Calculations on Cs3Ag2Cl3Br2 (space group I4/mmm) with DFT-r2SCAN yield an energy of formation of -1.56 eV per atom.
With PBEsol+SOC, we obtain for the (11-20) surface plane of Ru2CoNi3 (space group P3m1) (slab thickness = 3.9 Å) a surface energy of 2.87 J/m².